Calculations on the CoAl (10-10) surface (R-3m) (5.4 Å film) with PET-OMat-S (machine-learned potential) yield a surface energy of 1.72 J/m2.
Calculations on the WMo3 (010) surface (Cmmm) (6.7 Å film) with WC (remark: doubtful: it includes the strain energy of another functional's geometry) yield a surface energy of 3.37 J/m2.
Calculations on the (11-20) surface of InGaSb2 (P3m1) (8.9 Å film) with DFT-PBE (remark: doubtful: it includes the strain energy of another functional's geometry) yield a surface energy of 0.32 J/m2.
With DFT (LDA), we obtain for the (001) surface of NiAl2 (Immm) (8.0 Å film) a surface energy of 1.81 J/m2.
With DFT-PBE, we obtain for the GaSb (110) surface (17.1 Å film) (remark: doubtful: it includes the strain energy of another functional's geometry) a surface energy of 0.44 J/m2.
Calculations on the (10-10) surface of ScAgGe (P-62m) (3.9 Å film) with rev-vdW-DF2 (remark: doubtful: it includes the strain energy of another functional's geometry) yield a surface energy of 1.45 J/m2.
Calculations on the (11-20) surface of CdZnS2 (P3m1) (3.9 Å film) with DFT-PBEsol yield a surface energy of 0.33 J/m2.
With PW91, we obtain for the NiCu2 (110) surface (Immm) (10.2 Å film) (remark: doubtful: it includes the strain energy of another functional's geometry) a surface energy of 1.48 J/m2.
With DFT-PBEsol, we obtain for the hcp Mn (0001) surface (16.1 Å film) (remark: doubtful) a surface energy of 2.97 J/m2.
Calculations on the (11-20) surface of GaAlP2 (R3m) (5.8 Å film) with PBE+D3(BJ) (remark: doubtful: it includes the strain energy of another functional's geometry) yield a surface energy of 1.13 J/m2.
Calculations on the (11-20) surface of PbSnSe2 (R-3m) (8.7 Å film) with DFT (LDA) (remark: doubtful: it includes the strain energy of another functional's geometry) yield a surface energy of 0.41 J/m2.
With PW91, we obtain for the (0001) surface of hexagonal Rb3Sb (P63/mmc) (11.1 Å film) (remark: doubtful: it includes the strain energy of another functional's geometry) a surface energy of 0.22 J/m2.